Crystal; Space group; Case; Method; Remark; Result
Sn2SeTe; R-3m; -; r2SCAN meta-GGA; -; "lattice parameter a 4.382 Å; c lattice constant 21.41 Å; crystal density 6.211 g cm⁻³; average nearest-neighbour interatomic distance 3.064 Å; shortest interatomic contact 3.030 Å"
Mg3Zn2O5; Immm; (010) surface, 6.4 Å film; MACE-MPA-0 (machine-learned potential); -; E_surf 0.75 J/m^2
orthorhombic Y₂HfO₅; Cmcm; (001)-oriented surface, film thickness 16.3 Å; HSE06@PBE; -; calculated VBM–CBM gap 4.54 eV
Li3In; Fm-3m; (110) surface, 7.0 Å film; DFT (PBE); -; E_surf 0.63 J/m^2
tetragonal Fe₂CoNi; P4/mmm; (110)-oriented surface, film thickness 8.1 Å; DFT (PBE); doubtful: it includes the strain energy of another functional's geometry; E_surf 1.85 J/m^2
ScInAl2N4; I-4; Pb substituting for In, 1 in 4; DFT-LDA; doubtful: it includes the strain energy of another functional's geometry; substitution energy 2.39 eV
rhombohedral CdSnO₃; -; (11-20)-oriented surface, film thickness 8.2 Å; PET-OMat-S+D3(BJ) (machine-learned potential); -; E_surf 1.30 J/m^2
FeTi2S4; C2/m; (001) surface, 5.0 Å film; MACE-MPA-0 (machine-learned potential); -; E_surf 1.19 J/m^2
tetragonal Co₃Pt₂Cu₃; P-4m2; Ir dopant on a Pt site (next to 4 Co and 8 Cu), Ir doping level: 12.5%; DFT (PBE); -; "lattice parameter a 3.705 Å; c lattice constant 7.354 Å; mean dopant–neighbour distance over the 12 closest atoms 2.610 Å; per-atom volume change ΔV/V0 -0.211 %"
monoclinic Cd₃ZnSeSTe₂; Cm; -; Stillinger-Weber (force field); -; V/N 28.5 Å3/atom
ε-Ag₃Sn; Pmmn; (100)-oriented surface, film thickness 7.2 Å; DFT-LDA; -; vacuum work function 4.65 eV
orthorhombic BaS₂; Cmcm; -; RPBE; -; calculated direct gap Eg,dir 1.938 eV
CuPt-ordered In₀.₅Ga₀.₅Sb; R3m; Sn dopant on an In site, 1/7 substitution; vdW-DF-cx; -; calculated energy gap between occupied and unoccupied states 0.000 eV
ordered Hf₀.₅Zr₀.₅S₃; -; 2D sheet; r2SCAN+rVV10; -; conduction band minimum below the vacuum level 4.81 eV
rhombohedral ordered K₂Se₀.₅Te₀.₅; R-3m; (11-20)-oriented surface, film thickness 5.6 Å; DFT (PBEsol); -; conduction band minimum below the vacuum level 1.70 eV
monoclinic ordered Sb₂S₁.₅Te₁.₅; P2₁/m; -; r2SCAN+D3(BJ); -; harmonic mean of the directional hole effective masses 0.541 m_e
trigonal TiSiC₂; P3m1; (11-20)-oriented surface, film thickness 4.8 Å; HSE06 hybrid DFT; -; conduction band minimum below the vacuum level 3.95 eV
cubic MnZn; Pm-3m; (110)-oriented surface, film thickness 6.2 Å; DFT-LDA; -; "mean density of states in a window of roughly ±0.2 eV centred on EF 0.924 states/eV per atom; spin polarization near the Fermi level -53.07 %; highest spin moment of any atom 3.190 μ_B"
BaPbTi2O6; P4mm; -; DFT (PBE); -; "lattice parameter a 3.887 Å; c lattice constant 4.726 Å; crystal density 6.236 g cm⁻³; average nearest-neighbour interatomic distance 2.024 Å; mean separation ⟨d⟩ between lead and its 4 closest neighbors 2.466 Å; mean separation ⟨d⟩ between barium and its 4 closest neighbors 2.768 Å"
Mg₂Sb₂Se₃S₃; -; 2D sheet; DFT (PBE); -; maximum phonon frequency at Γ (simulation cell) 349.0 cm-1
WMoN2; I4mm; -; PET-OMat-S (machine-learned potential); -; formation energy -0.23 eV/atom
Al2SeS; R3m; sheet, 1 layer; HSE06@PBE; doubtful; conduction band minimum below the vacuum level 3.69 eV
rocksalt MnO; Fm-3m; (001)-oriented surface, film thickness 8.7 Å; PET-OMat-S (machine-learned potential); not the ground state; E_surf 0.54 J/m^2
tetragonal ThGeTe; I4/mmm; -; SevenNet-l3i5 (machine-learned potential); -; bulk modulus 64 GPa